{"formula": "(100) ordered Mg0.2Hg0.4Zn0.4Te surface", "sg": "#119", "case": "t_film = 4.5 Å", "xc": "HSEsol", "calculated bandgap [eV]": 2.26}
{"formula": "TiIr2In", "sg": "#139", "case": "hafnium atom occupying a titanium lattice site, 20% Hf-doped", "xc": "HSE06 hybrid DFT", "electronic density of states near the Fermi level (within about 0.4 eV) [states/eV per atom]": 0.215}
{"formula": "(010) BaBi2O6 surface", "sg": "#70", "case": "t_film = 6.1 Å", "xc": "DFT (PBEsol)", "surface energy per unit area [J/m²]": 0.74}
{"formula": "In2Al5P4Sb3", "sg": "#8", "xc": "DFT (PBEsol)", "calculated maximum bandgap in the neighbourhood of the Fermi energy [eV]": 0.434, "calculated E_gap (HOMO-LUMO) [eV]": 0.434}
{"formula": "(100) VAlO3 surface", "sg": "#11", "case": "t_film = 4.9 Å", "xc": "PBEsol+U", "remark": "not the ground state", "IP [eV]": 5.33}
{"formula": "Cd7ZnTe8", "sg": "P3m1", "case": "Cl substituting for Te (site 3 of 8), 1 in 24", "xc": "PET-OMAD-S (machine-learned potential)", "substitutional energy [eV]": -0.21}
{"formula": "(11-20) Hf2Te3 surface", "sg": "#148", "case": "t_film = 10.3 Å", "xc": "DFT (PBEsol)", "work function [eV]": 4.58}
{"formula": "(100) NiCu3 surface", "sg": "#139", "case": "t_film = 3.6 Å", "xc": "HSE06 hybrid DFT", "electronic density of states near the Fermi level (within about 0.2 eV) [states/eV per atom]": 0.384}
{"formula": "(110) Ti3In surface", "sg": "#225", "case": "t_film = 9.3 Å", "xc": "DFT (PBEsol)", "remark": "doubtful: the cells may differ in a second way, such as a distortion that only some of them made, so their differences needn't come from the stated change", "surface energy per unit area [J/m²]": 1.54}
{"formula": "Fe2NiTe2", "sg": "#72", "case": "free-standing 2D crystal, 2-layer", "xc": "BEEF-vdW", "electronic density of states near the Fermi level (within about 0.2 eV) [states/eV per atom]": 0.950, "spin polarisation near the Fermi level [%]": -23.16, "maximum local spin moment [μ_B]": 2.659}
{"formula": "(101) Y5RhPd4 surface", "sg": "#123", "case": "t_film = 6.8 Å", "xc": "HSE06 hybrid DFT", "calculated bandgap [eV]": 0.00}
{"formula": "(110) ordered IrIn0.5Ga0.5 surface", "sg": "#123", "case": "t_film = 12.6 Å", "xc": "r2SCAN+SOC", "electronic density of states near the Fermi level (within about 0.2 eV) [states/eV per atom]": 0.526}
{"formula": "CdGa2SiO6", "sg": "P-3m1", "case": "neutral Ga vacancy, 40-atom cell, from the pure elements", "xc": "BLYP+D3", "remark": "doubtful: it includes the strain energy of another functional's geometry", "ΔE_f [eV]": 7.46}
{"formula": "(010) ordered Mg0.4Zn0.6S0.2Se0.8 surface", "sg": "#8", "case": "t_film = 6.0 Å", "xc": "r2SCAN meta-GGA", "E_vac − E_CBM [eV]": 3.23}
{"formula": "Ca3Mg4Sc", "sg": "#123", "xc": "PET-OMAD-S (machine-learned potential)", "Hill-averaged shear modulus G_H [GPa]": 16.01, "isotropic Young's modulus in the Voigt–Reuss–Hill (VRH) scheme [GPa]": 40.71, "C11 [GPa]": 37.78, "C12 [GPa]": 25.60, "C13 [GPa]": 25.42, "C33 [GPa]": 38.57}
{"formula": "Sr2TiMnSe6", "sg": "#164", "xc": "PBEsol+DMFT", "largest persistent d-electron local moment in the paramagnet [μ_B]": 2.956, "largest equal-time local magnetic moment of any d shell [μ_B]": 3.226}